BiCuGeMnO₆ (Pnma, No. 62) | r2SCAN+U | spin-spiral energy gain over the lowest collinear state 0.2 meV per magnetic atom
GeLi₂Mn₂O₅ (Imm2, No. 44) | r2SCAN meta-GGA | spin-spiral energy gain over the lowest collinear state 21.8 meV per magnetic atom | spin-spiral twist rate q 437 ° per nm | spin-spiral period length 2π/q 8 angstrom | angle away from parallel or antiparallel alignment for the spiral's nearest rotating spins 46 °
F₆FeMo (P2/c, No. 13) | r2SCAN+U | spin-spiral energy gain over the lowest collinear state 1.9 meV per magnetic atom | spin-spiral twist rate q 113 ° per nm | spin-spiral period length 2π/q 32 angstrom | angle away from parallel or antiparallel alignment for the spiral's nearest rotating spins 88 °
Fe2ScMoO6 (R3) | r2SCAN+U | spin-spiral energy gain over the lowest collinear state 7.4 meV per magnetic atom | spin-spiral twist rate q 161 ° per nm | spin-spiral period length 2π/q 22 angstrom | angle away from parallel or antiparallel alignment for the spiral's nearest rotating spins 57 °
CoIr₂Mn₆ (C2/m, No. 12) | r2SCAN meta-GGA | spin-spiral energy gain over the lowest collinear state 0.0 meV per magnetic atom | spin-spiral twist rate q 0 ° per nm | angle away from parallel or antiparallel alignment for the spiral's nearest rotating spins 0.00 ° | relative reduction in the energy cost of a spin twist due to competing magnetic couplings 0.00 %
Mn3V2O8 (Cmce) | r2SCAN+U | spin-spiral energy gain over the lowest collinear state 0.0 meV per magnetic atom | spin-spiral twist rate q 0 ° per nm | angle away from parallel or antiparallel alignment for the spiral's nearest rotating spins 0.00 °
FeGa₄NaO₈ (Pm, No. 6) | r2SCAN+U | spin-spiral energy gain over the lowest collinear state 8.2 meV per magnetic atom | spin-spiral twist rate q 402 ° per nm | spin-spiral period length 2π/q 9 angstrom
NaFe4In5Mo6O32 (P1) | r2SCAN+U | spin-spiral energy gain over the lowest collinear state 2.5 meV per magnetic atom | spin-spiral twist rate q 201 ° per nm | spin-spiral period length 2π/q 18 angstrom | angle away from parallel or antiparallel alignment for the spiral's nearest rotating spins 81 °